Simulation summary

We ran rev-vdW-DF2 on Ir(hfac)(CO)2 adsorbed on Ir(111) (hfac: hexafluoroacetylacetonate) and found that its shortest Ir(adsorbate)–Ir(surface) bond length is 2.49 Å, its smallest bond length between C of the adsorbate and Ir of the surface is 1.96 Å, its d$_{max}$(Ir-C) within the adsorbate is 2.08 Å, its d$_{max}$(C-O) within the adsorbate is 1.38 Å, its d$_{max}$(Ir-O) within the adsorbate is 2.06 Å and its maximum C-C bond length within the adsorbate is 1.55 Å.